- MoAg (Cmmm): DFT (PBE) lowest optical phonon frequency at Γ (imaginary shown as negative) 63.46 1/cm
- orthorhombic Mg4S2SeTe (Cmmm, no. 65): PET-OMAD-S (machine-learned potential) lowest optical phonon frequency at Γ (imaginary shown as negative) 45.30 1/cm
- Rb2AgI3 (P-3m1): DFT (PBEsol) lowest optical phonon frequency at Γ (imaginary shown as negative) 33.30 1/cm, average high-frequency dielectric constant 3.880, mean long-wavelength refractive index 1.970, double refraction (ne − no) -0.108
- cubic Mo3Si (Fm-3m, no. 225): PET-OMat-S (machine-learned potential) lowest optical phonon frequency at Γ (imaginary shown as negative) 150.7 1/cm
- tetragonal AuZn2 (I4/mmm, no. 139), +2.25% [110] uniaxial strain, lateral dimensions fixed: DFT (PBEsol) lowest optical phonon frequency at Γ (imaginary shown as negative) 98.75 1/cm
- cubic LaAlO3 (Pm-3m): PET-MAD-S 1.6 (machine-learned potential) lowest optical phonon frequency at Γ (imaginary shown as negative) 154.8 1/cm
- cubic BaLaZr2O6 (Fm-3m, no. 225): SevenNet-0 (machine-learned potential) lowest optical phonon frequency at Γ (imaginary shown as negative) -178.2 1/cm
- high quartz (SiO2), under uniaxial strain of +0.5% in the [0001] direction: vdW-DF2 lowest optical phonon frequency at Γ (imaginary shown as negative) -63.23 1/cm